Calculated properties

Within PBE, Ag3Co3Fe2 (space group P4mm, No. 99) (uniaxial ε_[001] = +1.5%, ε_⊥ = 0) is found to have a net magnetization of 1.3 μ_B/atom. FeNi6Pt (space group Fm-3m, No. 225) (biaxially strained by +2% in the (111) plane) was studied in PBEsol, where its net magnetization equals 0.9 μ_B/atom.